Simulation summary

We ran hybrid DFT (HSE06) on hafnium replacing aluminum next to hydrogen at an interstitial site (Hf(Al)–H(i)) in corundum (alumina) (overall spin moment 0 μB when the defect charge is +2, 1 μB when it is +1, metastable arrangement when it is +2) (remark: one charge is never the lowest (negative U); the pair isn't bound at some charges; one vibration describes it poorly; such barriers missed their lab check, and real ones can be far lower) and found that its classical h⁺ capture barrier (CCD curve crossing, q_initial = +1) is 0.05 eV.

When copper replacing zinc next to a vacancy on the oxygen sublattice (CuZn–VO) in wurtzite zinc oxide (total spin moment of 1 μB in the 0 charge state and 0 μB in the -1 charge state) is calculated with DD-r2SCAN (remark: one charge is never the lowest (negative U); the carrier changes its orbital on the way; such barriers missed their lab check, and real ones can be far lower), the electron capture barrier E_b (classical, CCD, initial charge state q = 0) is 0.01 eV, the activation barrier for capture of an electron at charge 0, Marcus model is 0.01 eV and the ΔE_b for h⁺ capture (Marcus), initial charge state -1 is 0.40 eV.

When nitrogen replacing oxygen next to a vacancy on the oxygen sublattice (NO–VO) in monoclinic hafnium oxide (at O sites with 4 Hf neighbors (average 2.20 Å) and 4 Hf neighbors (average 2.20 Å), spin moment 1 μB in the 0 charge state and 0 μB in the -1 charge state, with the 0 charge state in a metastable structure) is calculated with DFT (r2SCAN) (remark: such barriers missed their lab check, and real ones can be far lower), the electron capture barrier E_b (classical, CCD, initial charge state q = 0) is 0.07 eV and the activation barrier for capture of an electron at charge 0, Marcus model is 0.06 eV.

When aluminum replacing silicon next to a vacancy on the nitrogen sublattice (AlSi–VN) in β-silicon nitride (space group P63/m, No. 176) (N sublattice position coordinated by 3 Si atoms, mean separation 1.74 Å, total spin magnetization 1 μB (charge state -1), 0 μB (charge state -2)) is calculated with HISS (remark: the pair isn't bound at some charges; such barriers missed their lab check, and real ones can be far lower), the electron capture barrier E_b (classical, CCD, initial charge state q = -1) is 0.34 eV and the activation barrier for capture of an electron at charge -1, Marcus model is 0.34 eV.

We ran hybrid DFT (HSE06) on cobalt replacing indium (CoIn) in bixbyite indium oxide (at the In site with 6 O neighbors (average distance 2.18 Å), spin moment 3 μB in the +1 charge state and 4 μB in the 0 charge state, with the +1 charge state in a metastable structure) (remark: such barriers missed their lab check, and real ones can be far lower) and found that its electron capture barrier E_b (classical, CCD, initial charge state q = +1) is 0.16 eV and its activation barrier for capture of an electron at charge +1, Marcus model is 0.37 eV.